Simulation summary

gaseous TaI4 was studied in PBE0-D3(BJ), where its total dipole moment equals 0.00 D, its energy of the highest occupied molecular orbital (HOMO) equals -5.51 eV, its theoretical H-L gap equals 2.07 eV, its zero-point vibration energy equals 6.4 kJ/mol and its molar entropy in the standard state at 298 K equals 441 J/(mol K).

the aqueous equilibrium [Mo(H2O)6]³⁺ + Cl⁻ ⇌ [MoCl(H2O)5]²⁺ + H2O was studied in PBE0-D3(BJ)/SMD//B3LYP-D4 with 12 explicit outer waters (remark: the same calculation in ωB97M-V/SMD missed its lab check; the method's mean absolute error on like measurements is 2.2 log units), where its log K for binding at 25 °C equals 2.2.

Within r2SCAN, antisite Si on the Rh sublattice (Si<sub>Rh</sub>) in orthorhombic Rh<sub>2</sub>Si [Pnma] (Wyckoff multiplicity 4, site symmetry .m., lowest-energy configuration found) is found to have an Ω<sub>rel</sub> (supercell size: 96 sites) of 1.7 Å3 and a Bader charge of the Si antisite atom of 0.64 e.

The reaction Ru(tmm)(CO)3 → C7H5O3Ru* + H* (by C-H scission, and then H2O leaves to the gas; Ru(tmm)(CO)3 = tricarbonyl(trimethylenemethane)ruthenium) at a full inhibitor layer of acetylacetone (enol) (bound by Hacac + OH* → C5H7O2* + H2O; 2.8 per nm²) on wurtzite CoO(0001) with 5.7 bridging OH per nm² (a model of cobalt's native oxide) (1.40 nm² cell, gas at 10 Pa) was studied in transition-state theory on HSE06-D3(BJ)//r2SCAN+rVV10 (remark: not checked against measurements; with estimated vibrations), where its lg(k/s⁻¹) for the reaction starting from the adsorbed state, 250 °C equals -7.0.

Within LAK on r2SCAN geometries, a Ga atom (neighbours O at 1.86, 1.86, 1.87 and 1.95 Å; nearest metal Ga at 3.05 Å; 4.72 Å from the defect) at an O vacancy (charge +1; the missing O was bonded to 2 Ga and 1 Zn; nearest metals Ga at 1.8 Å, Ga at 2.1 Å, Zn at 2.4 Å, Ga at 2.8 Å and Ga at 3.2 Å) in amorphous Ga-Zn oxide (Ga:Zn = 5:1) (remark: not checked against measurements; a learned potential made the glass; the isotropic part lacks core polarization; this form is never the stable one in HSE06) is found to have a ⁶⁹Ga Fermi-contact hyperfine constant of 192 MHz, a ⁶⁹Ga hyperfine tensor principal component with the smallest absolute value of 187 MHz, a principal ⁶⁹Ga hyperfine coupling constant of intermediate magnitude of 188 MHz and a principal value of A(⁶⁹Ga) with the largest magnitude of 200 MHz.

Within PBEsol on r2SCAN geometries, vacancy-assisted Ru migration in hexagonal molybdenum monophosphide [P-6m2] (Mo-site substitutional–vacancy pair, vacancy also on the Mo site) (remark: not checked against measurements; a structure wasn't relaxed in its final electronic state) is found to have an E<sub>b</sub>(solute–vacancy), with E<sub>b</sub> > 0 for attraction of 0.19 eV.

Within r2SCAN, an O atom (bonded to 4 In; 3.69 Å from the defect) at interstitial H (charge +1; as a hydroxyl; nearest metals In at 2.6 Å, In at 2.6 Å, In at 2.8 Å, In at 2.8 Å and In at 3.5 Å) in glassy In<sub>2</sub>O<sub>3</sub> (remark: not checked against measurements; a learned potential made the glass; without the cell's charged background, about 0.2 eV higher per unit of positive charge; with the core hole its sign may differ) is found to have a ΔE<sub>B</sub>(O 1s, initial state) with respect to the pristine-film O average of -0.16 eV and an initial-state O 1s core-level binding energy shift relative to the same atom in the defect-free structure of 0.08 eV.

the reaction SiF<sub>3</sub>-SiH<sub>3</sub> + F⁻ (Si-Si cleavage, aqueous, Si cluster model) (1 M etchant, 3 more waters treated explicitly, associative channel) was studied in LC-ωPBE-D3(BJ)/SMD//B3LYP-D4 (remark: this method missed its lab check; the change with temperature is unreliable), where its log10 of the per-bond transition state theory rate in s⁻¹ at 80 °C in 1 M etchant equals -0.8.